Calculated properties

r2SCAN+U run on Fe2 Ge1 O5 (space group P-1, No. 2) finished: formation energy per atom = -1.75 eV per atom